{"compound": "Ga7Te10", "space_group": "R32", "system": "C dopant on a Ga site (C_Ga) (site 1 of 3), 1/14 substitution", "method": "HSE06 hybrid DFT", "substitution energy [eV]": 5.2}